Q: What does HSE06 give for monoclinic GaSn₁₆(BF₄)₇F₂₈ in No. 8?
A: The computed VBM–CBM gap is 4.96 eV.

Task: estimate the HSE06 result for tetragonal Cu₂₄RhTi₃Mo₄Se₃₂ in No. 121.
Answer: computed VBM–CBM gap 0.00 eV

Q: What does r2SCAN give for tetragonal Rb₂CdSiSe₄ in No. 121?
A: The computed VBM–CBM gap is 2.94 eV.

Task: estimate the HSE06 result for Sb2TeSe2 in R-3m.
Answer: computed VBM–CBM gap 0.73 eV

Q: What does HSE06 give for tetragonal Cu₂MoO₄ in No. 141?
A: The computed VBM–CBM gap is 3.08 eV.

Task: estimate the HSE06 result for orthorhombic Rb₂CdO₂ in No. 60.
Answer: computed VBM–CBM gap 2.68 eV

Q: What does r2SCAN+rVV10 give for cubic AuIn₁₅As₁₆ in No. 217?
A: The computed VBM–CBM gap is 0.00 eV.

Task: estimate the HSE06 result for orthorhombic GaAl₄Sb₅ in No. 44.
Answer: computed VBM–CBM gap 1.58 eV
Experiment gives Al0.8Ga0.2Sb (alloy, F-43m) a band gap of 1.49 eV (300 K, cast ingot, p-type 8.6e17 to 2.8e18 cm-3, optical).